DFT results

Within HSE06+SOC, the Sb-for-Si substitution at plane 2, site 1 (4-fold coordinated by Si) in a-Ti$_{0.50}$Si$_{0.50}$-on-Si contact sample 15 is found to have an E$_{seg}$ relative to the bulk of -0.42 eV and an n-SBH change of -0.343 eV. Within DFT-r2SCAN, a Σ3(111) twin boundary in Rh with S occupying interstitial position 1 is found to have a ΔE$_{seg}$ per defect of -0.24 eV, an E$_{GB}$ of -0.5 J m⁻², a GB excess volume of 1.67 Å and a specific grain boundary resistance of 0.454 fΩ m². substitutional C on Ge site 3 (5 Ti, 1 Ge and 1 Si neighbors) in the amorphous Ti$_{0.50}$(Si,Ge)0.50 contact film on Si$_{0.5}$Ge$_{0.5}$ (sample 13) was studied in HSE06+SOC, where its E$_{seg}$ relative to the bulk equals -1.49 eV and its n-SBH change equals -0.245 eV. a (10$\bar{1}$2) Ru GB with C solute in interstitial void 1 was studied in DFT-r2SCAN, where its GB excess volume equals 0.449 Å and its specific grain boundary resistance equals 0.723 fΩ m². B hopping along Si³⁺-O-Si⁴⁺ at a thick rough Si(001)/SiO2 interface, model C (across 4: Si-O-Si 128°) was studied in PET-MAD (a learned potential), where its E$_{final}$ − E$_{initial}$ for the jump equals -0.380 eV. Within r²SCAN (VASP, relaxed), the As-for-Si substitution at plane 5, site 1 (4-fold coordinated by Si) in a-Ti$_{0.50}$Si$_{0.50}$-on-Si contact sample 11 is found to have an E$_{seg}$ relative to the bulk of -0.23 eV, an n-SBH change of -0.565 eV and a dopant-induced volume change ΔV of 2.31 Å^3. Within r²SCAN (our DFT code, on a learned potential's structure, grain ang: 16, mesh ang: 40, relaxed ang: 10), a Σ = 3 (112) boundary in tungsten with Si_W at the site of large free volume is found to have a ΔE$_{seg}$ per defect of -0.37 eV and an E$_{GB}$ of 0.37 J m⁻². Within HSE06 (VASP, on a learned potential's structure, mesh: 4), the Si⁰–Si²⁺–O pathway for silicon migration (entry 7, Si–Si distance of 2.40 Å and Si–O–Si angle of 136°) in model A of the interface between (001) silicon and SiO$_{2}$ is found to have a defect formation energy relative to the atom in c-Si of 3.31 eV.